rev-vdW-DF2 predicts that the elementary step C₂H₂_ad → 2 CH_ad on Ir(111) with a Zn precoverage of 15.5 × 10¹⁴ atoms/cm² (slab cell with a surface area of 1.03 nm²) (remark: the saddle has no imaginary mode on a rigid slab) has a C-C distance in the transition state (breaking bond) of 2.53 Å, a net Bader charge on the adsorbate in the transition state of -1.36 e and a zero-point correction to the forward barrier of -0.09 eV.
r²SCAN on r²SCAN+rVV10 geometries predicts that one CO2 molecule in H-free amorphous silicon oxycarbide with 9 at.% C (Si₄₂C₁₀O₆₄ model) (one amorphous cell, at the diffusion path's bottleneck, nearest atom 2.83 Å from its center in the gas-free matrix, minimum penetrant–matrix distance C–O 2.84 Å) (remark: not checked against measurements; the glass is a bond-switching model; for the intact gas, which may also react with the glass; one of the path's saddles is unconfirmed, so the barrier may be too low) has a barrier to permeation (highest point of the easiest path through the glass, relative to the free gas) of -0.04 eV and a barrier to diffusion (highest point of the easiest path through the glass, relative to the lowest site) of 0.10 eV.
RPBE//r²SCAN+rVV10 gives the etch step CCl4(g) → CCl3 (near the surface, with no covalent bond to it) + Cl (on 2 Hf), where the CCl3 is held as a cation (CCl4 breaking its C-Cl bond) on HfO₂(001) (monoclinic phase, bare surface) (1.06 nm² slab cell) (remark: not checked against measurements; the surface is metastable, as it has a lower form) an adsorption energy before reaction (negative if bound) of 0.38 eV.
B2GP-PLYP-D3(BJ)//ωB97X-D3(BJ) predicts that the gas-phase DEA channel MoH(CO)₅ + e⁻ → MoH(CO)₄⁻ + CO (remark: not checked against measurements) has a thermochemical threshold energy at 0 K of -1.62 eV.
HSE predicts that tetragonal ZrO₂ in P42/nmc with non-compensating O vacancies at 4.69% of the O sites (relaxed lattice, Zr₃₂O₆₁ simulation cell) (remark: not checked against measurements) has a shortest edge of the pseudocubic cell of 5.066 Å, a middle edge of the pseudocubic cell of 5.067 Å and a longest edge of the pseudocubic cell of 5.182 Å.
ωB97M-V//ωB97X-D3(BJ) gives gaseous i-Si4H10 (name: isotetrasilane) a Si 3p share of the orbital emptied by vertical ionization of 78 %, a H 1s share of the orbital emptied by vertical ionization of 16 %, a share of the orbital emptied by vertical ionization that lies outside the free atoms' occupied shells of 4 % and a root-mean-square radius of the orbital emptied by vertical ionization of 2.2 Å.
r²SCAN+rVV10//rev-vdW-DF2 predicts that H₂* dissociation to 2 H* on SiCl/Mo(321) at a coverage of 5.4 SiCl/nm² (slab cell with a surface area of 1.11 nm²) (remark: the same calculation in rev-vdW-DF2 missed its lab check on clean surfaces' barriers; an adsorbed state may be short-lived; the layer is metastable) has a reverse activation barrier from the separately adsorbed products of 1.13 eV.
ωB97M-V/SMD//B3LYP-D4 gives the aqueous reaction HF + H16Si10 (SMILES [SiH2]1[SiH]2[SiH2][SiH]3[SiH2][SiH]1[SiH2][SiH]([SiH2]2)[SiH2]3) → H17FSi10 (SMILES F[SiH2][SiH]1[SiH2][SiH]2[SiH2][SiH2][SiH2][SiH]([SiH2]1)[SiH2]2) (undissociated solutes at 1 mol L⁻¹ in pure water, no explicit solvent molecules) (remark: checked against only a few measurements; the continuum hydrates HF too weakly) a Gibbs energy of reaction at 25 °C of -63.1 kJ/mol and an electronic energy of reaction of -90.4 kJ/mol.
GGA-PBEsol gives Mg3Hg (P63/mmc) (r2SCAN structure) a product ρλ of resistivity and mean free path (constant mean free path, along a) of 15.3 ×10⁻¹⁶ Ω m², a product ρλ of resistivity and mean free path (constant mean free path, along c) of 23.1 ×10⁻¹⁶ Ω m² and a product ρλ of resistivity and mean free path (constant mean free path, from the conductivity's mean over directions) of 17.2 ×10⁻¹⁶ Ω m².
r²SCAN gives a Ga atom (bonded to 4 O; 3.52 Å from the defect) at an O vacancy (charge +2; the missing O was bonded to 2 In and 2 Zn; nearest metals Zn at 2.2 Å, Zn at 2.4 Å, In at 2.5 Å, In at 2.7 Å and Ga at 2.9 Å) in amorphous oxide with a metal composition of In:Ga:Zn = 2:1:1 (remark: not checked against measurements; a learned potential made the glass; includes a lasting rearrangement of the glass; without the cell's charged background, about 0.2 eV higher per unit of positive charge; with the core hole its sign may differ) an initial-state Ga 1s binding-energy shift (relative to its element's mean in the defect-free film) of 0.00 eV and an initial-state Ga 1s binding-energy shift (relative to the same atom without the defect) of 0.20 eV.
r²SCAN predicts that Fe on Cd's site at the coherent twin boundary on (111) in CdTe (F-43m) (rotation twin, q = +1) has a magnetic moment of Fe (on the site nearest the fault plane) of 3.70 μB and a magnetic moment of Fe (far from the fault) of 3.70 μB.
transition-state theory on HSE06-D3(BJ)//r²SCAN+rVV10 predicts that the reaction [CH3O3S]* + Hf(NMe2)4 → NMe2* + [CH3O3S]Hf(NMe2)3 (Hf(NMe2)4 = tetrakis(dimethylamido)hafnium) at a full inhibitor layer of methanesulfonic acid (bound by MeSO3H + OH* → CH3SO3* + H2O; 3.4 per nm²) on amorphous SiO₂ with 4.1 OH/nm² (A = 1.45 nm², P = 10 Pa) (remark: not checked against measurements; one patch of a glass that a learned potential made; the separated products may be too high; the slab has a lower form; with estimated vibrations) has a Arrhenius activation energy of desorption of the gaseous product (250 °C) of 0.91 eV and a log10 of the rate constant of desorption of the gaseous product in s⁻¹ (250 °C) of 12.3.
harmonic transition-state theory on rev-vdW-DF2 predicts that the reaction Ru(MeCp)2* + H* → Ru(MeCp)* + MeCpH* on Ru(0001) (MeCpH: 1-methylcyclopentadiene) (remark: this method missed its lab check on barriers; the path may rise further; only an estimate, as no saddle converged) has a log10 of the forward rate constant in s⁻¹ (200 °C, per site at unit coverages) of -1.3, a log10 of the forward rate constant in s⁻¹ (300 °C, per site at unit coverages) of 1.2, a log10 of the forward rate constant in s⁻¹ (400 °C, per site at unit coverages) of 3.0 and a log10 of the backward rate constant in s⁻¹ (300 °C, per site at unit coverages) of -12.0.
r²SCAN gives C (Fd-3m) (relaxed [111] tensile loading at a fixed hydrostatic pressure of 4 GPa, with the pressurized crystal as the stress and strain reference) a transverse strain (perpendicular to the load and to [1-10], at 1% tensile strain) of 0.0 %, a transverse strain (perpendicular to the load and to [1-10], at 2.5% tensile strain) of -0.1 %, a transverse strain (perpendicular to the load and to [1-10], at 5% tensile strain) of -0.2 %, a transverse strain (perpendicular to the load and to [1-10], at 7.5% tensile strain) of -0.3 %, a transverse strain (perpendicular to the load and to [1-10], at 10% tensile strain) of -0.4 % and a transverse strain (perpendicular to the load and to [1-10], at 12.5% tensile strain) of -0.5 %.
harmonic transition-state theory on rev-vdW-DF2 gives the reaction SiC* → C* + Si* on Rh(211) (remark: this method missed its lab check on barriers) a log10 of the forward rate constant in s⁻¹ (200 °C) of 8.7, a log10 of the forward rate constant in s⁻¹ (300 °C) of 9.5, a log10 of the forward rate constant in s⁻¹ (400 °C) of 10.1 and a log10 of the backward rate constant in s⁻¹ (300 °C, per site at unit coverages) of 0.6.
r²SCAN (VASP) predicts that Ca on Al's site at the coherent twin boundary on (111) in Al (Fm-3m) (remark: this method missed its lab check; the reference site may not be converged) has a change in the fault energy per 1% of sites (estimated for a dilute random solution) of -5.6 mJ/m².
RPBE//rev-vdW-DF2 gives adsorbed SiI₂ on Si–Ti-terminated C54-TiSi₂(131) (lattice constants ordered a < b < c) (remark: the same calculation in rev-vdW-DF2 missed its lab check; some starts fell apart, so it may be short-lived) an adsorption energy (negative if bound) of -2.15 eV and a formation energy (against HI(g), SiH4(g) and H2(g)) of -2.18 eV.
HSE06 + Boltzmann transport with a constant relaxation time gives beta-LiSn (I41/amd) (r2SCAN structure) (remark: the same calculation in r2SCAN missed its lab check on Hall coefficients for a constant mean free path) an ordinary weak-field Hall coefficient at 295 K (negative if electron-like) (field along a) of 8.75 ×10⁻¹⁰ m³/C, an ordinary weak-field Hall coefficient at 295 K (negative if electron-like) (field along c) of 3.13 ×10⁻¹⁰ m³/C and an ordinary weak-field Hall coefficient at 295 K (negative if electron-like) (averaged over directions) of 6.88 ×10⁻¹⁰ m³/C.
r²SCAN+rVV10 with PBEsol's Born charges and ε∞ predicts that TiO₂ in the rutile structure with Ca on 1 of the Ti sites and 1 O site left vacant in 12 formula units (lowest arrangement found, stress-free, space group Pm, the ideal rutile cell's axes a ≤ b, single domain at 0 K and fixed strain) (remark: this method missed its lab check; the rutile cell is partly reconstructed; the rutile cell can't hold a distortion that may lower it; a very soft mode makes the permittivity uncertain along one axis; functionals disagree on whether it's polar; the cell is polar, so this may be a frozen ferroelectric's response; undoped rutile TiO2 comes out much too soft) has a lowest principal static permittivity of 84.0, a middle principal static permittivity of 129 and a highest principal static permittivity of 433.
rev-vdW-DF2 predicts that Al(CH3)Cl2 adsorbed on Cu(111) (remark: this method missed its lab check on binding energies) has a harmonic free energy of adsorption at 10 Pa (200 °C) of 0.07 eV, a harmonic free energy of adsorption at 10 Pa (300 °C) of 0.32 eV and a harmonic free energy of adsorption at 10 Pa (400 °C) of 0.57 eV.
ωB97M-V//ωB97X-D3(BJ) gives the dissociative (e,2e) ionization of gas-phase HfF₂(NH₂) to NH₂⁺ and neutral HfF₂ (remark: not checked against measurements; the spin-orbit correction may lower a closed shell slightly too much) a thermochemical threshold energy at 0 K of 15.42 eV.
GGA-PBEsol gives the A step (close-packed, with a square microfacet) on the (111) surface of CoSi₂ (CaF₂ structure, non-reconstructed, from vicinal (113) with monolayer steps separated by 5.4 Å terraces, complete Si–Co–Si sandwich on top, step-edge termination with the third lowest PBEsol energy midway between the Si-rich and Co-rich limits, fewest neighbors on Co (4), 1 fewer Si per edge repeat than bulk and terraces account for, evaluated for the Co having 7 neighbors out to 2.76 Å) an outward displacement from the bulk site (normal to the vicinal surface) of 0.05 Å, a mean change in its bond lengths from the bulk of -0.3 % and a centre of its occupied d states (relative to the Fermi level) of -2.23 eV.
r²SCAN-D4//PBE0-D3(BJ) gives the gas-phase reaction Re(CF3)(CO)5 → Re(CF3)(CO)4 + CO (remark: not checked against measurements) a bond dissociation enthalpy at 298 K of 176.2 kJ/mol.
rev-vdW-DF2//r²SCAN+rVV10 gives the reaction O-H* + MoCl5 → O-MoCl4* + HCl at a full inhibitor layer of (dimethylamino)trimethylsilane (bound by SiMe3(NMe2) + H* → SiC3H9* + C2H7N; 2.7 per nm²) on amorphous Al₂O₃ with 7.2 OH/nm² (in-plane cell area 1.11 nm²) (remark: not checked against measurements; one patch of a glass that a learned potential made; the slab has a lower form) a transition-state energy (relative to the separated reactants) of 0.68 eV, an activation barrier (from the adsorbed state) of 1.26 eV, a shift of the transition-state energy by the inhibitor (inhibited less uninhibited surface, each at its best site) of 1.70 eV, a reaction energy (from the separated reactants to the adsorbed products) of 0.39 eV and a reaction energy (from the separated reactants to the separated products) of -0.08 eV.
HSE06-D3(BJ)//r²SCAN+rVV10 gives the reaction SiF4(g) → SiF3* + F* (dissociative adsorption) at two neighbouring rebonded atoms at a step's foot (bare Si and bare Si) on otherwise hydrogen-terminated Si(001) 2x1 surface with rebonded SB-type steps (in-plane supercell area 4.73 nm²) (remark: r2SCAN+rVV10 missed its lab check on barriers) an activation barrier (from the adsorbed state) of 0.04 eV, a transition-state energy (relative to the separated reactants) of 0.10 eV, a reverse barrier of 2.30 eV and an overall barrier (largest rise from any state to a later one) of 0.10 eV.
LAK gives YGaI (P-3m1) (r2SCAN structure) (remark: without dispersion, so weakly bound layers or chains may lie too far apart) a product ρλ of resistivity and mean free path (constant mean free path, along a) of 82.3 ×10⁻¹⁶ Ω m², a product ρλ of resistivity and mean free path (constant mean free path, along c) of 266 ×10⁻¹⁶ Ω m² and a product ρλ of resistivity and mean free path (constant mean free path, from the conductivity's mean over directions) of 107 ×10⁻¹⁶ Ω m².
B3LYP-D4/C-PCM gives the third transition state in the aqueous cleavage of the Ge-Si bond of Ge(OH)3-SiH3 (a cluster model of SiGe) by water (3 further explicit waters, in pure water, associative path; at this point: 2 H transfers) a Ge-Si distance (bond to the leaving group) of 4.501 Å and a magnitude of the imaginary frequency of 404 cm-1.
r²SCAN+rVV10 predicts that one CH4 molecule in methylated silica glass (SiCOH) with three Si atoms per methyl group (simulation cell Si₃₀C₁₀O₅₅H₃₀) (static, min.-energy site, 1 cell, d(center–nearest atom) = 3.07 Å in pristine glass, min. contact d(H···H) = 2.87 Å) (remark: the glass is a bond-switching model) has a harmonic wavenumber of the guest with the glass held still (highest mode) of 3130 cm-1, a harmonic wavenumber of the guest with the glass held still (2nd highest mode) of 3120 cm-1, a harmonic wavenumber of the guest with the glass held still (3rd highest mode) of 3120 cm-1, a harmonic wavenumber of the guest with the glass held still (4th highest mode) of 3000 cm-1, a harmonic wavenumber of the guest with the glass held still (5th highest mode) of 1540 cm-1 and a harmonic wavenumber of the guest with the glass held still (6th highest mode) of 1540 cm-1.
transition-state theory on rev-vdW-DF2//r²SCAN+rVV10 gives the reaction C2F3O2* + H* → CHF3 + CO2* at a full inhibitor layer of CF3COOH (bound by CF3COOH + NH2* → C2O2F3* + NH3; 3.4 per nm²) on non-crystalline Si₃N₄ with 4.3 surface NH₂ and 4.3 surface NH per square nanometer (in-plane cell area 1.16 nm²) (remark: r2SCAN+rVV10 missed its lab check on layers' densities and losses; its edge-sharing tetrahedra may be unusually reactive; one patch of a glass that a learned potential made; the loss may only thin the layer; the slab has a lower form) a log10 of the net rate per site in s⁻¹, ignoring competing reactions (150 °C) of -18.1, a log10 of the net rate per site in s⁻¹, ignoring competing reactions (250 °C) of -12.0, a log10 of the net rate per site in s⁻¹, ignoring competing reactions (350 °C) of -7.9 and a log10 of the net rate per site in s⁻¹, ignoring competing reactions (450 °C) of -4.9.
LDA on PBEsol geometries gives randomly placed Cl atoms on C sites in WC (P-6m2) (6% of C sites, equivalent to 2.9 per 100 total lattice sites) a density of states at the Fermi level of 0.14 states/(eV atom).
r²SCAN predicts that an In atom (neighbours O at 2.11, 2.16, 2.20, 2.27 and 2.36 Å; H at 1.96 Å; nearest metal Zn at 3.38 Å; 1.96 Å from the defect) at an O vacancy holding two H (charge +2; as one H on metal and a hydroxyl; the missing O was bonded to 4 In; nearest metals In at 2.0 Å, In at 2.1 Å, In at 2.4 Å, In at 2.6 Å and In at 3.5 Å) in amorphous oxide of In and Zn in the atomic ratio 1:1 (remark: not checked against measurements; a learned potential made the glass; without the cell's charged background, about 0.2 eV higher per unit of positive charge; with the core hole its sign may differ) has an initial-state In 1s binding-energy shift (relative to its element's mean in the defect-free film) of 0.16 eV and an initial-state In 1s binding-energy shift (relative to the same atom without the defect) of 0.48 eV.
HSE06-D3(BJ)//r²SCAN+rVV10 gives the reaction Ge-H* + Ge2H6 → Ge-GeH3* + GeH4 on Si0.5Ge0.5(100)-(2×1), with one H on each dimer atom (1.22 nm² cell) (remark: r2SCAN+rVV10 missed its lab check on barriers; one random arrangement of the alloy) an activation barrier (from the adsorbed state) of 2.35 eV and a transition-state energy (relative to the separated reactants) of 1.79 eV.